DFT results

Calculations on a Ga atom (bonded to 5 O; to 4 O without the defect; 2.91 Å from the defect) at an O vacancy (charge +2; the missing O was bonded to 2 Ga and 1 Zn; nearest metals Zn at 2.2 Å, Ga at 2.9 Å, Ga at 3.4 Å, Ga at 3.4 Å and Zn at 3.4 Å) in amorphous Ga-Zn oxide (Ga:Zn = 2:1) with r²SCAN (remark: not checked against measurements; a learned potential made the glass; includes a lasting rearrangement of the glass; without the cell's charged background, about 0.2 eV higher per unit of positive charge; with the core hole its sign may differ) yield an initial-state Ga 1s binding energy relative to the average for gallium in the defect-free film of -0.09 eV and an initial-state Ga 1s core-level binding energy shift relative to the same atom in the defect-free structure of -0.64 eV.
With r²SCAN, we obtain for a Ga atom (bonded to 4 O; 3.18 Å from the defect) at an O vacancy holding two H (charge 0; as two H on metals; the missing O was bonded to 3 Ga; nearest metals Ga at 2.1 Å, Ga at 2.3 Å, Ga at 2.9 Å, Zn at 3.0 Å and Ga at 3.2 Å) in amorphous indium gallium zinc oxide with an atomic ratio of In:Ga:Zn = 1:4:1 (remark: not checked against measurements; a learned potential made the glass; includes a lasting rearrangement of the glass; with the core hole its sign may differ) an initial-state Ga 1s binding energy relative to the average for gallium in the defect-free film of 0.32 eV and an initial-state Ga 1s core-level binding energy shift relative to the same atom in the defect-free structure of 0.34 eV.
Calculations on a Ga atom (bonded to 4 O; to 5 O without the defect; 2.47 Å from the defect) at an O vacancy (charge 0; the missing O was bonded to 4 Ga; nearest metals Ga at 1.2 Å, Ga at 1.7 Å, Ga at 2.2 Å, Ga at 2.5 Å and Ga at 3.5 Å) in glassy Ga2O3 with r²SCAN (remark: not checked against measurements; a learned potential made the glass; with the core hole its sign may differ) yield an initial-state Ga 1s binding energy relative to the average for gallium in the defect-free film of -0.13 eV and an initial-state Ga 1s core-level binding energy shift relative to the same atom in the defect-free structure of 0.23 eV.
Calculations on a Ga atom (neighbours O at 1.85, 1.89, 2.00 and 2.04 Å; H at 1.60 Å; nearest metal Ga at 2.92 Å; 1.6 Å from the defect) at an O vacancy with one H 4.1 Å away (charge +1; as H on metal; the missing O was bonded to 3 Ga; the metals nearest to the vacant site are Ga at 2.2 Å, Ga at 2.6 Å, Ga at 2.9 Å, Ga at 3.1 Å and Ga at 3.1 Å) in amorphous In-Ga oxide (In:Ga = 1:5) with r²SCAN (remark: not checked against measurements; a learned potential made the glass; without the cell's charged background, about 0.2 eV higher per unit of positive charge; with the core hole its sign may differ) yield an initial-state Ga 1s binding energy relative to the average for gallium in the defect-free film of -0.17 eV and an initial-state Ga 1s core-level binding energy shift relative to the same atom in the defect-free structure of -0.65 eV.
Calculations on a Ga atom (bonded to 4 O; 2.57 Å from the defect) at an O vacancy (charge +2; the missing O was bonded to 3 In and 1 Ga; nearest metals In at 2.4 Å, In at 2.5 Å, Ga at 2.6 Å, In at 2.8 Å and Zn at 3.4 Å) in amorphous indium gallium zinc oxide with an atomic ratio of In:Ga:Zn = 5:1:6 with r²SCAN (remark: not checked against measurements; a learned potential made the glass; without the cell's charged background, about 0.2 eV higher per unit of positive charge; with the core hole its sign may differ) yield an initial-state Ga 1s binding energy relative to the average for gallium in the defect-free film of 0.21 eV and an initial-state Ga 1s core-level binding energy shift relative to the same atom in the defect-free structure of 0.45 eV.
With r²SCAN, we obtain for a Ga atom (bonded to 4 O; 3.83 Å from the defect) at an O vacancy (charge 0; the missing O was bonded to 2 Ga and 1 Zn; nearest metals Ga at 1.2 Å, Ga at 1.6 Å, Zn at 2.5 Å, Ga at 3.1 Å and Ga at 3.3 Å) in amorphous Ga-Zn oxide (Ga:Zn = 5:1) (remark: not checked against measurements; a learned potential made the glass; with the core hole its sign may differ) an initial-state Ga 1s binding energy relative to the average for gallium in the defect-free film of -0.38 eV and an initial-state Ga 1s core-level binding energy shift relative to the same atom in the defect-free structure of -0.11 eV.
With r²SCAN, we obtain for a Ga atom (bonded to 4 O; 3.73 Å from the defect) at an O vacancy holding two H (charge +2; as one H on metal and a hydroxyl; the missing O was bonded to 2 In and 1 Ga; nearest metals Ga at 1.9 Å, In at 2.2 Å, In at 2.2 Å, In at 3.4 Å and In at 3.7 Å) in amorphous indium-gallium oxide (2:1 In:Ga) (remark: not checked against measurements; a learned potential made the glass; without the cell's charged background, about 0.2 eV higher per unit of positive charge; with the core hole its sign may differ) an initial-state Ga 1s binding energy relative to the average for gallium in the defect-free film of -0.38 eV and an initial-state Ga 1s core-level binding energy shift relative to the same atom in the defect-free structure of -0.01 eV.
With r²SCAN, we obtain for a Ga atom (bonded to 4 O; 3.82 Å from the defect) at an O vacancy holding one H (charge -1; as H on metal; the missing O was bonded to 1 In and 2 Ga; nearest metals Ga at 1.6 Å, In at 1.7 Å, Ga at 2.1 Å, Ga at 3.2 Å and Ga at 3.8 Å) in amorphous indium-gallium oxide (1:2 In:Ga) (remark: not checked against measurements; a learned potential made the glass; metals trap two of the electrons, and in HSE06 such forms are almost never as stable as charge +1; without the cell's charged background, about 0.2 eV higher per unit of positive charge; with the core hole its sign may differ) an initial-state Ga 1s binding energy relative to the average for gallium in the defect-free film of 0.32 eV and an initial-state Ga 1s core-level binding energy shift relative to the same atom in the defect-free structure of -0.03 eV.